compound  system  functional  remark  result
dissociation of adsorbed NO into adsorbed N and O on Al/Ni-terminated NiAl(110)  -  harmonic transition-state theory on r2SCAN+rVV10//rev-vdW-DF2  the same calculation in rev-vdW-DF2 missed its lab check on barriers  log10(kf/s⁻¹) at 200 °C 9.9; log10(kf/s⁻¹) at 300 °C 10.4; log10(kf/s⁻¹) at 400 °C 10.8; lg(k_rev/s⁻¹) at 300 °C, site-normalised, unit coverages -13.0
the reaction star-C4* → CCC* + C* on Rh(211)  star-C4: three bare carbon atoms around a fourth  harmonic transition-state theory on r2SCAN+rVV10//rev-vdW-DF2  the same calculation in rev-vdW-DF2 missed its lab check on barriers; the slab's lower magnetic state isn't used  log10(kf/s⁻¹) at 200 °C 9.3; log10(kf/s⁻¹) at 300 °C 10.0; log10(kf/s⁻¹) at 400 °C 10.5; lg(k_rev/s⁻¹) at 300 °C, site-normalised, unit coverages -2.5
the reaction CHCCHCHC* → CCHCHC* + CH* on Al-terminated θ-CuAl2(001)  -  harmonic transition-state theory on optB88-vdW//rev-vdW-DF2  the same calculation in rev-vdW-DF2 missed its lab check on barriers; the surface itself rearranges  log10(kf/s⁻¹) at 200 °C -2.9; log10(kf/s⁻¹) at 300 °C -0.1; log10(kf/s⁻¹) at 400 °C 1.9; lg(k_rev/s⁻¹) at 300 °C, site-normalised, unit coverages 2.2
decomposition of adsorbed Al(CH3)2ClF to adsorbed Al(CH3)ClF and adsorbed CH3 on Al/Rh-terminated RhAl(110)  -  harmonic transition-state theory on rev-vdW-DF2  this method missed its lab check on barriers; an earlier saddle may be higher  log10(kf/s⁻¹) at 200 °C 9.3; log10(kf/s⁻¹) at 300 °C 9.7; log10(kf/s⁻¹) at 400 °C 9.9; lg(k_rev/s⁻¹) at 300 °C, site-normalised, unit coverages 6.3
*CH3CH2NHCH3 → *CH3CHNHCH3 + *H on the Ni/Si-terminated NiSi(111) facet  -  harmonic transition-state theory on optB88-vdW//rev-vdW-DF2  the same calculation in rev-vdW-DF2 missed its lab check on barriers; a much lower path may exist; no saddle was found on the path  log10(kf/s⁻¹) at 200 °C 2.8; log10(kf/s⁻¹) at 300 °C 5.0; log10(kf/s⁻¹) at 400 °C 6.5; lg(k_rev/s⁻¹) at 300 °C, site-normalised, unit coverages 1.7; log10 γ at 300 °C, γ = reaction probability per gas-surface collision 0.0
CCHO* + O* → CCO* + OH* on Ru(10-11)  -  harmonic transition-state theory on r2SCAN+rVV10//rev-vdW-DF2  the same calculation in rev-vdW-DF2 missed its lab check on barriers  log₁₀(k1/s⁻¹), forward step, per site with θ = 1 for each adsorbed reactant, T = 200 °C -3.9; log₁₀(k1/s⁻¹), forward step, per site with θ = 1 for each adsorbed reactant, T = 300 °C -0.7; log₁₀(k1/s⁻¹), forward step, per site with θ = 1 for each adsorbed reactant, T = 400 °C 1.6; lg(k_rev/s⁻¹) at 300 °C, site-normalised, unit coverages 0.5
C2H5* dissociation to CH3CH* + H* at the (110) surface of molybdenum  -  harmonic transition-state theory on r2SCAN+rVV10//rev-vdW-DF2  the same calculation in rev-vdW-DF2 missed its lab check on barriers  log10(kf/s⁻¹) at 200 °C 7.9; log10(kf/s⁻¹) at 300 °C 8.9; log10(kf/s⁻¹) at 400 °C 9.6; lg(k_rev/s⁻¹) at 300 °C, site-normalised, unit coverages 4.5
the reaction O2* → 2 O* on Al-terminated RuAl(100)  -  harmonic transition-state theory on rev-vdW-DF2  this method missed its lab check on barriers; it probably has a faster way to split; the saddle is mainly another motion than the bond's breaking  log10(kf/s⁻¹) at 200 °C 11.9; log10(kf/s⁻¹) at 300 °C 11.9; log10(kf/s⁻¹) at 400 °C 12.0; lg(k_rev/s⁻¹) at 300 °C, site-normalised, unit coverages -19.8; log10 γ at 300 °C, γ = reaction probability per gas-surface collision 0.0
dissociation of adsorbed CH3O into adsorbed CH3 and adsorbed O on the Ru/Si-terminated (110) surface of CsCl-type RuSi  -  harmonic transition-state theory on r2SCAN+rVV10//rev-vdW-DF2  the same calculation in rev-vdW-DF2 missed its lab check on barriers; the program warned about an electronic state  log10(kf/s⁻¹) at 200 °C -0.6; log10(kf/s⁻¹) at 300 °C 1.8; log10(kf/s⁻¹) at 400 °C 3.6; lg(k_rev/s⁻¹) at 300 °C, site-normalised, unit coverages -1.7
AlH2Cl* dissociation to AlH2* + Cl* at the (110) surface of tungsten  -  harmonic transition-state theory on r2SCAN+rVV10//rev-vdW-DF2  the same calculation in rev-vdW-DF2 missed its lab check on barriers; the barrier may be far too high, as the path may not begin at the reactant's lowest pose  log10(kf/s⁻¹) at 200 °C 4.4; log10(kf/s⁻¹) at 300 °C 5.8; log10(kf/s⁻¹) at 400 °C 6.8; lg(k_rev/s⁻¹) at 300 °C, site-normalised, unit coverages 6.3; log10 γ at 300 °C, γ = reaction probability per gas-surface collision 0.0
CH3C(CH2)N* → CH3C(CH)N* + H* on the Al-terminated Al3Ta(110) surface  -  harmonic transition-state theory on r2SCAN+rVV10//rev-vdW-DF2  the same calculation in rev-vdW-DF2 missed its lab check on barriers  log10(kf/s⁻¹) at 200 °C -1.1; log10(kf/s⁻¹) at 300 °C 1.3; log10(kf/s⁻¹) at 400 °C 3.0; lg(k_rev/s⁻¹) at 300 °C, site-normalised, unit coverages 3.7
the reaction Mo(NH)(CO)3* → MoN(CO)3* + H* on Mo/N-terminated β-Mo2N(001)  -  harmonic transition-state theory on rev-vdW-DF2  this method missed its lab check on barriers  log10(kf/s⁻¹) at 200 °C 0.2; log10(kf/s⁻¹) at 300 °C 2.6; log10(kf/s⁻¹) at 400 °C 4.2; lg(k_rev/s⁻¹) at 300 °C, site-normalised, unit coverages 3.3
the reaction CH2CH* → CH2* + CH* on Al/Ir-terminated IrAl(110)  -  harmonic transition-state theory on r2SCAN+rVV10//rev-vdW-DF2  the same calculation in rev-vdW-DF2 missed its lab check on barriers  log10(kf/s⁻¹) at 200 °C -2.0; log10(kf/s⁻¹) at 300 °C 0.6; log10(kf/s⁻¹) at 400 °C 2.5; lg(k_rev/s⁻¹) at 300 °C, site-normalised, unit coverages 5.8
reaction TiCpCl2* → TiCpCl* + Cl* on Si-terminated C49-TiSi2(021) (axes a < c < b)  -  harmonic transition-state theory on RPBE//rev-vdW-DF2  the surface itself rearranges; a much lower path may exist  log10(kf/s⁻¹) at 200 °C 7.0; log10(kf/s⁻¹) at 300 °C 8.1; log10(kf/s⁻¹) at 400 °C 8.9; lg(k_rev/s⁻¹) at 300 °C, site-normalised, unit coverages 7.2
Ta(HN(CH3)2)(NH)* dissociation to Ta(NH)* + HN(CH3)2* on ε-TaN(10-11) (N-terminated)  -  harmonic transition-state theory on rev-vdW-DF2  this method missed its lab check on barriers; the barrier may be too low, as DFT didn't follow the whole path; the barrier may be far too high, as the path may not begin at the reactant's lowest pose  log10(kf/s⁻¹) at 200 °C 1.3; log10(kf/s⁻¹) at 300 °C 3.4; log10(kf/s⁻¹) at 400 °C 4.8; lg(k_rev/s⁻¹) at 300 °C, site-normalised, unit coverages 1.6
the reaction O3* → O2* + O* on Ir(111)  -  harmonic transition-state theory on rev-vdW-DF2  this method missed its lab check on barriers; it probably has a faster way to split; no saddle, as the path falls straight to the products  log10(kf/s⁻¹) at 200 °C 12.6; log10(kf/s⁻¹) at 300 °C 12.5; log10(kf/s⁻¹) at 400 °C 12.5; lg(k_rev/s⁻¹) at 300 °C, site-normalised, unit coverages -5.8; log10 γ at 300 °C, γ = reaction probability per gas-surface collision 0.0
CHOH* dissociation to COH* + H* at the (0001) surface of cobalt  -  harmonic transition-state theory on optB88-vdW//rev-vdW-DF2  the same calculation in rev-vdW-DF2 missed its lab check on barriers; no saddle was found on the path  log10(kf/s⁻¹) at 200 °C 12.0; log10(kf/s⁻¹) at 300 °C 12.4; log10(kf/s⁻¹) at 400 °C 12.6; lg(k_rev/s⁻¹) at 300 °C, site-normalised, unit coverages 5.3
C2H2(a) → 2 CH(a) step on a tetragonal MoSi2(112) slab with Si termination  -  harmonic transition-state theory on r2SCAN+rVV10//rev-vdW-DF2  the same calculation in rev-vdW-DF2 missed its lab check on barriers; the surface itself rearranges  log10(kf/s⁻¹) at 200 °C 1.0; log10(kf/s⁻¹) at 300 °C 3.1; log10(kf/s⁻¹) at 400 °C 4.6; lg(k_rev/s⁻¹) at 300 °C, site-normalised, unit coverages -2.7; log10 γ at 300 °C, γ = reaction probability per gas-surface collision 0.0
the reaction ScI3* → ScI2* + I* on Al/Sc-terminated Al3Sc(111)  -  harmonic transition-state theory on RPBE//rev-vdW-DF2  -  log10(kf/s⁻¹) at 200 °C 5.3; log10(kf/s⁻¹) at 300 °C 6.6; log10(kf/s⁻¹) at 400 °C 7.4; lg(k_rev/s⁻¹) at 300 °C, site-normalised, unit coverages 11.6; log10 γ at 300 °C, γ = reaction probability per gas-surface collision 0.0
adsorbed Si3H8 + adsorbed Br → adsorbed SiH3SiH2SiH2 + adsorbed HBr on Si-terminated NbSi2(10-12)  -  harmonic transition-state theory on r2SCAN+rVV10//rev-vdW-DF2  the same calculation in rev-vdW-DF2 missed its lab check on barriers; only an estimate, as no saddle converged  log₁₀(k1/s⁻¹), forward step, per site with θ = 1 for each adsorbed reactant, T = 200 °C -3.6; log₁₀(k1/s⁻¹), forward step, per site with θ = 1 for each adsorbed reactant, T = 300 °C -0.5; log₁₀(k1/s⁻¹), forward step, per site with θ = 1 for each adsorbed reactant, T = 400 °C 1.7; lg(k_rev/s⁻¹) at 300 °C, site-normalised, unit coverages 7.9